According to LDA, the (100) surface of PtNiAl2 in Pmn21 (4.1 Å film) (remark: doubtful) has a density of states within about 0.2 eV of the Fermi level of 0.370 states/eV per atom.
According to AM05, the point defect Au_{Zn} in kesterite-type copper zinc silicon selenide (1 in 4) (remark: doubtful: it includes the strain energy of another functional's geometry) has a substitution energy of 1.6 eV.
According to PBE+D3, the (1 0 0) face of SnCO4 in I-4, No. 82 (4.8 Å film) has an ionization energy of 7.8 eV.
Experimentally, MgO (phase not stated) has a surface energy of 1.2 J/m² (single crystal, effective cleavage initiation energy, approximate mean, precracked and tested at 77 K, double-cantilever beam cleavage). At the MACE-MPA-0 (machine-learned potential) level, the (1 1 0) face of magnesium monoxide in F-43m, No. 216 (11.4 Å film) shows a surface energy of 1.4 J/m2.
At the PBEsol level, the point defect V_{Sc}× in rock-salt scandium(III) nitride (32-atom cell, Sc-rich) shows a formation energy of 9.6 eV.
According to r2SCAN, the (0 0 1) face of B1 lead monosulfide (9.0 Å film) has a surface energy of 0.3 J/m2.
According to PET-OMat-S (machine-learned potential), Al2In2PAs2Sb in Cmmm, No. 65 has a bulk modulus of 65 GPa.
At the PBEsol level, the (1 1 0) face of B2 MnV (6.0 Å film) (remark: doubtful) shows a mean distance to the nearest neighbour of 2.409 Å, a distance between the film's outermost nuclei of 3.990 Å and a shortest distance between two atoms of 2.371 Å.
According to PET-OMat-S (machine-learned potential), the (0 0 1) face of NiSeS in P2_1/c, No. 14 (5.7 Å film) has a surface energy of 0.2 J/m2.
At the PW91 level, Sr2Ca2SiGe in Pmn2_1, No. 31 shows a mean electron effective mass of 0.20 m_e.
According to rev-vdW-DF2, As substituting for Se (next to 3 Mo) in TiMoSe4 in P-6m2 (1 in 16) has a density of states within about 0.4 eV of the Fermi level of 0.453 states/eV per atom.
According to PBE0@PBE, the (100) surface of HfGeO4 in Cmmm (6.5 Å film) has an ionization energy of 9.7 eV.
According to PBE, the (0 1 0) face of ZrTaMo in Cmmm, No. 65 (20.8 Å film) has a density of states within about 0.2 eV of the Fermi level of 1.269 states/eV per atom.
According to HSE06, the (11-20) face of Al2NP in R3m, No. 160 (3.4 Å film) has a calculated band gap of 3.6 eV.
At the rVV10 level, MgSiTe3 in R3m, No. 160 shows a lattice constant a of 3.989 Å, a lattice constant c of 30.96 Å, a density of 5.080 g/cm³, a mean distance to the nearest neighbour of 2.826 Å and a mean spacing of the layers of 10.32 Å.
At the PBE level, the (1 0 0) face of scandium orthotantalate in Cmmm, No. 65 (13.4 Å film) shows an electron affinity of 5.8 eV.
At the r2SCAN level, NiPt5GeSi5 in Pm (remark: doubtful: it includes the strain energy of another functional's geometry) shows an energy of mixing from Ni6GeSi5 and Pt6GeSi5 in the Pm structure of 21.32 meV/atom.
At the MACE-MPA-0+D3(BJ) (machine-learned potential) level, the point defect V_{O}× in zinc monoxide in F-43m, No. 216 (32-atom cell, O-rich) shows a formation energy of 4.3 eV.
According to r2SCAN+rVV10, the (11-20) face of wurtzite cadmium monoxide in P6_3mc, No. 186 (5.5 Å film) has an electron affinity of 4.8 eV.
At the PBE level, a two-dimensional crystal of cupric telluride shows a density of states within about 0.4 eV of the Fermi level of 0.372 states/eV per atom.
In experiments on TiSi2 (Fddd), the work function is 3.95 eV. According to WC, the (001) surface of C54 TiSi2 in Fddd (10.7 Å film) has a work function of 3.8 eV.
According to LDA, the (1 1 0) face of FeCoPd2 in Pmmm, No. 47 (8.7 Å film) has a density of states within about 0.2 eV of the Fermi level of 1.113 states/eV per atom, a spin polarisation near the Fermi level of -73.86 % and a largest spin moment on one atom of 2.988 μB.
At the AM05 level, the point defect Mo_{W}× in WMoN2 in P6_3/mmc, No. 194 (32-atom cell) shows a density of states within about 0.4 eV of the Fermi level of 0.421 states/eV per atom.
At the PBE level, neutral vanadium on the Ir site (site 1 of 2) in VIr3 in I4/mmm, No. 139 (32-atom cell, Ir-rich) (remark: doubtful: it includes the strain energy of another functional's geometry) shows a formation energy of 1.3 eV.
According to PBEsol, the (1 1 0) face of rock-salt barium monosulfide (15.7 Å film) has a mean distance to the nearest neighbour of 3.085 Å, a distance between the film's outermost nuclei of 13.20 Å and a shortest distance between two atoms of 3.027 Å.
According to PET-MAD-S 1.6+D3(BJ) (machine-learned potential), CsKAgSbCl6 in F-43m, No. 216 has a formation energy of -1.5 eV/atom.
At the PBE+D3(BJ) level, the point defect P_{Se} in 1T-titanium(IV) selenide in P-3m1, No. 164 (12.5% P) shows a density of states within about 0.4 eV of the Fermi level of 0.315 states/eV per atom.
At the PBEsol level, the point defect V_{Ta}× in TaRuN in P4/nmm, No. 129 (24-atom cell) shows a density of states within about 0.4 eV of the Fermi level of 0.671 states/eV per atom.
According to PBEsol, the point defect Sc_{Al} in aluminium nitride (1 in 18) has a lattice constant a of 3.138 Å, a lattice constant c of 4.996 Å, a mean distance from the doped site to its 4 nearest neighbours of 2.046 Å and a change in volume per atom of 1.802 %.
According to PBE+D3, a neutral Li interstitial in Al2TeSe in R3m (28-atom cell) (remark: doubtful) has a net spin moment of the cell of 0.056 μB and a largest spin moment on one atom of 0.007 μB.
According to PBE, the (0001) surface of C40 NbSi2 in P6222 (8.8 Å film) has a density of states within about 0.2 eV of the Fermi level of 0.756 states/eV per atom.
According to PBEsol, the (0001) surface of Ga3NO3 in P63/m (6.2 Å film) has a mean distance to the nearest neighbour of 1.800 Å, a distance between the film's outermost nuclei of 5.549 Å and a shortest distance between two atoms of 1.759 Å.